{"formula": "zinc blende ZnS", "case": "vacancy-assisted diffusion of substitutional magnesium on zinc sites, doubly negative", "xc": "RPA+ on r2SCAN's orbitals", "remark": "this method missed its lab check", "migration barrier in all three dimensions [eV]": 1.24}
{"formula": "Mg₂Mn(PO₄)₂", "sg": "P2₁/c", "case": "magnesium vacancy diffusion, ion charge: 2, path: the easiest", "xc": "HSE06 on a learned potential's paths", "migration barrier [eV]": 2.13}
{"formula": "garnet Y₃Al₅O₁₂", "case": "arsenic hopping between interstitial positions, triply positive", "xc": "DFT (r2SCAN)", "E_mig along [1 1 1] [eV]": 0.83, "upper bound for the barrier height of long-range 3-D migration [eV]": 1.47}
{"formula": "ZnTe (zinc telluride)", "case": "carbon hopping between interstitial positions, doubly negative", "xc": "hybrid DFT (HSE06)", "remark": "this method missed its lab check", "migration barrier in all three dimensions [eV]": 1.06}
{"formula": "BaSr₃Ti₄O₁₂", "sg": "P4/mmm", "case": "oxygen vacancy diffusion, ion charge: -2, path: the easiest", "xc": "r2SCAN on a learned potential's paths", "migration barrier [eV]": 0.67}
{"formula": "monoclinic hafnium dioxide", "case": "zirconium hopping between interstitial positions, doubly positive", "xc": "DFT (r2SCAN)", "E_mig along [1 0 1] [eV]": 2.36, "two-dimensional migration barrier ΔEm in the (0 1 0) plane (upper limit) [eV]": 2.53, "upper bound for the barrier height of long-range 3-D migration [eV]": 2.63}
{"formula": "rock salt sodium fluoride", "case": "fluorine vacancy diffusion, singly positive", "xc": "RPA+ on r2SCAN's orbitals", "Em (shortest jump, 3.25 Å) [eV]": 0.87}
{"formula": "AlAs (aluminium arsenide)", "case": "iron hopping between interstitial positions, singly positive, unpaired electrons: 3", "xc": "hybrid DFT (HSE06)", "energy barrier for three-dimensional migration [eV]": 0.63}
{"formula": "θ-aluminium oxide", "case": "oxygen vacancy diffusion, doubly positive", "xc": "hybrid DFT (HSE06)", "remark": "not checked against measurements", "Em (shortest jump, 2.54 Å) [eV]": 1.80}
{"formula": "O1-NiO2", "sg": "P-3m1", "case": "O migration by the vacancy mechanism, charge: -2, path: the easiest", "xc": "HSE06 on a learned potential's paths", "migration barrier [eV]": 2.44}
{"formula": "rutile germanium oxide", "case": "vacancy-assisted diffusion of substitutional yttrium on germanium sites, net charge -5", "xc": "RPA+ on r2SCAN's orbitals", "remark": "The guest and the vacancy have formal charges of one sign, so they may repel, and be kept together only by the definition; this method missed its lab check", "activation energy for migration in the (1 1 0) plane [eV]": 2.65}
{"formula": "3C-carborundum", "case": "vanadium hopping between interstitial positions, net charge 0, unpaired electrons: 5", "xc": "hybrid DFT (HSE06)", "remark": "In r2SCAN, at the highest saddle, a mostly filled level lies 0.13 eV above the host's conduction edge, so with that method's gap the defect may not hold this charge there; If the spin changes on the way, to 3 unpaired electrons, the barrier in r2SCAN could be as low as 2.88 eV; If the spin changes on the way, to 3 unpaired electrons, the barrier in HSE06 could be as low as 2.90 eV; If the spin changes on the way, to 1 unpaired electrons, the barrier in r2SCAN in the smaller cell could be as low as 3.09 eV", "energy barrier for three-dimensional migration [eV]": 3.50}
{"formula": "Ge3Si", "sg": "P-4m2", "case": "Ge migration by the vacancy mechanism, path: the easiest", "xc": "HSE06 on a learned potential's paths", "migration barrier [eV]": 0.36}
{"formula": "monoclinic zirconium oxide", "case": "gallium hopping between interstitial positions, triply positive", "xc": "DFT (r2SCAN)", "(1 0 0) in-plane migration barrier [eV]": 2.31, "upper bound for the barrier height of long-range 3-D migration [eV]": 2.43}
{"formula": "bixbyite scandium(III) oxide", "case": "vacancy-assisted diffusion of substitutional tin on scandium sites, doubly negative", "xc": "RPA+ on HSE06's orbitals", "remark": "r2SCAN's value in the smaller cell, where this and the later corrections are taken, differs from the larger cell's by 0.20 eV; this method missed its lab check", "migration barrier in all three dimensions [eV]": 2.92}
{"formula": "bixbyite indium sesquioxide", "case": "oxygen vacancy diffusion, doubly positive", "xc": "DFT (r2SCAN)", "remark": "not checked against measurements", "energy barrier of the second-shortest elementary jump (2.83 Å) [eV]": 1.22}
{"formula": "karrooite (MgTi2O5)", "sg": "Cmcm", "case": "Mg migration by the vacancy mechanism, charge: 2, path: the easiest", "xc": "HSE06 on a learned potential's paths", "migration barrier [eV]": 1.06}
{"formula": "BN", "case": "Mg migration by the interstitial mechanism, zinc-blende, charge +2", "xc": "hybrid DFT (HSE06)", "remark": "this method missed its lab check", "migration barrier in all three dimensions [eV]": 1.30}
{"formula": "TlIn₅S₆", "sg": "P2₁/m", "case": "sulfur hopping between interstitial positions, path: the easiest", "xc": "r2SCAN+rVV10 on a learned potential's paths", "migration barrier [eV]": 1.49}
{"formula": "InP (indium(III) phosphide)", "case": "vanadium hopping between interstitial positions, triply positive, unpaired electrons: 2", "xc": "CCSD(T) embedded in RPA+", "remark": "The program warned of excitonic_instability at the lowest form or on the highest hop, so an electronic state may not be the lowest", "migration barrier in all three dimensions [eV]": 1.33}
{"formula": "Fe₂B₇", "sg": "Pbam", "case": "boron vacancy diffusion, path: the easiest", "xc": "r2SCAN on a learned potential's paths", "migration barrier [eV]": 0.64}
{"formula": "ordered crystalline indium gallium zinc oxide", "case": "manganese hopping between interstitial positions, triply positive, unpaired electrons: 4", "xc": "DFT (r2SCAN)", "remark": "In r2SCAN a form with the displaced host atom further from the guest, or the host further rearranged, lies up to 0.1 eV below the lowest compact form", "E_mig along [0 1 0] [eV]": 1.12, "two-dimensional migration barrier ΔEm in the (0 0 1) plane (upper limit) [eV]": 1.47, "upper bound for the barrier height of long-range 3-D migration [eV]": 2.59}
{"formula": "Ge (germanium)", "case": "nitrogen hopping between interstitial positions, singly negative", "xc": "RPA+ on HSE06's orbitals", "remark": "At the lowest form or the saddle a carrier is only weakly bound, and spreads over much of the supercell; HSE06's gap at that k-point is only 0.19 eV in one structure, and the RPA is unsure at small gaps; The program warned of excitonic_instability and gap_may_close", "migration barrier in all three dimensions [eV]": 0.78}
{"formula": "Si2N2O", "case": "Co migration by the interstitial mechanism, orthorhombic, charge +1, unpaired electrons: 2", "xc": "RPA+ on HSE06's orbitals", "remark": "this method missed its lab check", "migration energy Em parallel to [0 0 1] [eV]": 0.35}